Crystal; Space group; Case; Theory; Workfunction [eV]
ScTi2N3; Immm; (010) face; DFT (r2SCAN); 2.45
WPd2; Immm; (001) surface; DFT (PBEsol); 5.21
GdPt2Si2; P4/nmm; (112) surface; r2SCAN+rVV10; 4.27
Sr6Bi3O; Cmc21; (110) face; r2SCAN+rVV10; 2.74
Y5CdTe4; I4/m; (110) face; r2SCAN+rVV10; 3.12
Sr3Al2Ge4; C2/m; (31-1) surface; DFT (r2SCAN); 3.60
Si2Te3; P-31m; (10-13) face; r2SCAN+rVV10; 4.52
CoGe2; Cmce; (201) face, non-spin-polarized; DFT (PBEsol); 4.75
ZrTi2; P6/mmm; (11-21) face; DFT (r2SCAN); 3.39
La5N4Cl; C2/m; (001) surface; r2SCAN+rVV10; 2.97
Cu2SnSe2S; Cmc21; (310) surface; DFT (r2SCAN); 5.18
L21 Cu2MnSn; -; (331) face; DFT (r2SCAN); 4.21